| formula | system | theory | mixing enthalpy ΔH_mix with respect to GeS and SnS in the same 2D structure [meV atom⁻¹] |
|---|---|---|---|
| Sn2GeS3 | 2D form | PBEsol | 4.421 |